Calculated properties

According to SevenNet-0 (machine-learned potential), In3GaAs4 [Pmm2, no. 25] has a Debye temperature ΘD from the average sound velocity of 210.0 K.
According to GGA-PBEsol, infinite-layer CuSrO2 [P4/mmm, no. 123] has a Debye temperature ΘD from the average sound velocity of 486.9 K.
According to DFT-LDA, GaInN2 [P3m1, no. 156] has a Debye temperature ΘD from the average sound velocity of 458.8 K.
According to PET-OMat-S (machine-learned potential), In3B2As5 [R3m, no. 160] has a Debye temperature ΘD from the average sound velocity of 257.8 K.
In experiments on Ti (hcp, P63/mmc), the Debye temperature is 426 K (0 K, calorimetric). According to GGA-PBE, omega-titanium has a Debye temperature ΘD from the average sound velocity of 477.9 K.
According to GGA-PBE, HfZrBa2O6 [P4/mmm, no. 123] has a Debye temperature ΘD from the average sound velocity of 494.0 K.
Experimentally, BN (P63mc) has a Debye temperature of 1400 K (wurtzite, 300 K). According to GGA-PBEsol, w-boron nitride has a Debye temperature ΘD from the average sound velocity of 1906 K.
According to GGA-PBE, TaGaC2 [R3m, no. 160] has a Debye temperature ΘD from the average sound velocity of 389.8 K.
At the r2SCAN meta-GGA level, In3GaP2As2 [R3m] shows a Debye temperature ΘD from the average sound velocity of 294.3 K.
According to r2SCAN meta-GGA, Al3As2P [P3m1, no. 156] has a Debye temperature ΘD from the average sound velocity of 448.0 K.
According to GGA-PBEsol, InZnScO4 [R3m, no. 160] has a Debye temperature ΘD from the average sound velocity of 450.8 K.
According to GGA-PBEsol, Ti2SnPbO6 [P4/mmm, no. 123] has a Debye temperature ΘD from the average sound velocity of 529.4 K.
At the MACE-MPA-0 (machine-learned potential) level, MgAs2O6 [P-421m, no. 113] shows a Debye temperature ΘD from the average sound velocity of 624.7 K.
Experimentally, ZnSe (zincblende, F-43m) has a Debye temperature of 271 K (calorimetric, low-temperature limit). At the PBE+D3(BJ) level, zinc(II) selenide [P6222, no. 180] shows a Debye temperature ΘD from the average sound velocity of 291.8 K.
At the GGA-PBEsol level, Mg5Se4Te [I-4m2, no. 119] shows a Debye temperature ΘD from the average sound velocity of 225.7 K.
According to MACE-MPA-0 (machine-learned potential), Ga4PAsSb2 [Cm, no. 8] has a Debye temperature ΘD from the average sound velocity of 274.6 K.
At the GGA-PBEsol level, ZrHfSe4 [P21/m, no. 11] shows a Debye temperature ΘD from the average sound velocity of 252.7 K.
According to r2SCAN meta-GGA, Ca3SiSe [Imma, no. 74] has a Debye temperature ΘD from the average sound velocity of 252.5 K.
Measurements on FeSe2 (Pnnm) find a Debye temperature of 366 K (calorimetric, near 0 K, from T^3 law). According to PBE+D3(BJ), marcasite-type FeSe2 [Pnnm] has a Debye temperature ΘD from the average sound velocity of 481.2 K.
At the GGA-PBEsol level, AlYN2 [P4/mmm, no. 123] shows a Debye temperature ΘD from the average sound velocity of 759.3 K.
According to PBE+D3(BJ), ZrTe2 [P-3m1] has a Debye temperature ΘD from the average sound velocity of 209.8 K.
In the lab, AlN (P63mc) shows a Debye temperature of 1150 K (298 K). At the PET-OMAD-S+D3(BJ) (machine-learned potential) level, layered hexagonal aluminum nitride (P63/mmc before relaxation) shows a Debye temperature ΘD from the average sound velocity of 914.2 K.
At the GGA-PBEsol level, marcasite ruthenium diphosphide shows a Debye temperature ΘD from the average sound velocity of 656.0 K.
At the DFT-LDA level, Hg2CdMg2Te5 [I-4m2, no. 119] shows a Debye temperature ΘD from the average sound velocity of 157.7 K.
In the lab, unstrained ZnSiP2 (I-42d) shows a Debye temperature of 445.2 K (calorimetric, extrapolated to 0 K). According to GGA-PBE, zinc silicon phosphide [I-42d, no. 122] (in the ZnGeP2 lattice) has a Debye temperature ΘD from the average sound velocity of 482.2 K.
According to GGA-PBEsol, In2PAs [Pmn21, no. 31] has a Debye temperature ΘD from the average sound velocity of 260.3 K.
At the RPBE level, CaMg2Sb2 [P-3m1] shows a Debye temperature ΘD from the average sound velocity of 276.3 K.
According to PET-OMat-S (machine-learned potential), Si3P4 [P63, no. 173] has a Debye temperature ΘD from the average sound velocity of 472.4 K.
At the PW91 level, Hg4TeSe2S [P-42m, no. 111] shows a Debye temperature ΘD from the average sound velocity of 140.7 K.
According to MACE-MPA-0+D3(BJ) (machine-learned potential), Ga5InPAs5 [Cm, no. 8] has a Debye temperature ΘD from the average sound velocity of 293.5 K.
At the GGA-PBEsol level, GaIn2SbAs2 [Imm2, no. 44] (remark: doubtful) shows a Debye temperature ΘD from the average sound velocity of 241.1 K.
According to GGA-PBEsol, SnCsI2Br [Imma, no. 74] (Imma-ordered) has a Debye temperature ΘD from the average sound velocity of 132.7 K.